Al replacing Ti in the TiN(111)/m-HfO2(001)/TiN(111) MIM stack, in the electrode's outer plane at interface 1, at a site bonded to 1 Hf + 3 N + 1 O, 6.3×10¹³ per cm² | LAK (remark: one site in one model; only its sign was checked against measurements) | electron barrier shift (positive for an increase in effective work function): -0.01 eV